pre-reaction complex of the gas-phase ligand exchange WH3(O)Cl + BH3 → WH4(O) + BH2Cl, spin multiplicity 1 by ωB97X-D3(BJ) (ωB97X-V for some structures) -> entropy difference ΔS vs. free reactants (298 K, 1 bar) -148.0 J/(mol K)
pre-reaction complex for the gas-phase abstraction reaction GaF3 + SiCl3 → GaF2 + SiCl3F, in the doublet electronic state by ωB97X-D3(BJ) -> entropy difference ΔS vs. free reactants (298 K, 1 bar) -144.4 J/(mol K), length of the additional Ga-Cl bond between the two reactants 2.41 Å, Ga-Cl Mayer bond order (extra bond between the reactants) 0.42, Hirshfeld charge of the first reactant fragment -0.22 e, excess of spin-up over spin-down electrons on the first reactant's atoms 0.06